Simulation summary

Crystal	Symmetry	System	Functional	Remark	Result
LaNa$_{3}$S$_{3}$	R$\bar{3}$, #148	-	r2SCAN meta-GGA	-	hole mass (harmonic mean over directions) 1.267 m_e; median energy of the optical transitions 6.357 eV
RuAs$_{4}$	C222$_{1}$, #20	-	DFT-LDA	-	formation energy -0.21 eV per atom
PdAuSb$_{4}$	P4/mmm, #123	-	PET-OMat-S (machine-learned potential)	-	bulk modulus 75 GPa
Nb$_{2}$Ni$_{3}$	I4/mmm, #139	-	RPA@r2SCAN	-	formation energy -0.13 eV per atom
Mn$_{6}$S$_{4}$SeTe	Cm, #8	-	SOGGA	not the ground state	magnetic moment 2.48 μB per atom
TmCuGe	P6$_{3}$mc, #186	-	DFT (PBEsol)	-	spin polarisation near the Fermi level -85.05 %; largest spin moment on one atom 1.463 μB
Ti$_{2}$V$_{3}$N$_{5}$	P$\bar{6}$m2, #187	-	RPA@r2SCAN	doubtful: it includes the strain energy of another functional's geometry	formation energy -1.23 eV per atom
Rh5RuAl6	Cmmm	-	DFT-LDA	-	density of states within about 0.4 eV of the Fermi level 0.174 states/eV per atom
HgMg4Se2Te3	R3m	+1.6% uniaxial strain along [11-20], other dimensions held	HSE06 hybrid DFT	-	calculated band gap 1.49 eV
SrGe$_{3}$Te$_{4}$	Pm, #6	fixed BaGe$_{3}$Te$_{4}$ cell	r2SCAN-L	-	onset of strong absorption (10 per μm) 1.317 eV; reflectance at 589 nm 43.35 %; refractive index at 589 nm 4.046; extinction coefficient at 589 nm 1.763; refractive index at 193 nm 1.068; extinction coefficient at 193 nm 1.739
Pt$_{4}$AgPdGe$_{2}$	Cm, #8	-	HSE12s+SOC	-	density of states within about 0.2 eV of the Fermi level 0.293 states/eV per atom
Co$_{2}$Ni$_{3}$Al$_{3}$	Amm2, #38	at 2.5 GPa	BEEF-vdW	-	density of states within about 0.2 eV of the Fermi level 0.682 states/eV per atom; spin polarisation near the Fermi level -52.15 %; largest spin moment on one atom 0.948 μB
SrCoGaO6	P-31c	-	DFT (PBEsol)	doubtful: two programs disagree under PBEsol	density of states within about 0.4 eV of the Fermi level 0.591 states/eV per atom; spin polarisation near the Fermi level -86.15 %
Pd$_{3}$Ag$_{2}$	P4/mmm, #123	-	HSEsol	-	calculated band gap 0.00 eV
K$_{2}$ZnCl$_{4}$ (dipotassium tetrachlorozincate)	C2/m, #12	-	HSE06 hybrid DFT	-	calculated band gap 5.48 eV
C$_{16}$H$_{10}$ZnN$_{4}$S$_{4}$	C2, #5	-1% (010) biaxial strain	rVV10	doubtful	electron effective mass 2.24 electron masses